Simulation summary

| compound | space group | functional | energy above the hull (EAH) [meV atom⁻¹] | cohesive energy per atom [eV per atom] | D_calc [g cm⁻³] |
|---|---|---|---|---|---|
| Br4F2Rb2Tc | C2/m, No. 12 | r²SCAN+rVV10 | 47 | 3.58 | 4.15 |